Computed values

MgIrBi (F-43m) | r2SCAN | abs. cross section per particle volume (small sphere in water, 400–700 nm) 22 μm²/μm³ | abs. cross section per particle volume (small sphere in water, 700–1350 nm) 6.8 μm²/μm³
ZrP2S7 (Fddd) | r2SCAN+rVV10 shifted to the HSE06 gap | refractive index n<sub>a</sub> at 589 nm 2.46 | refractive index for 589 nm light polarised parallel to the b-axis 2.58 | RI at 589 nm (along c) 2.70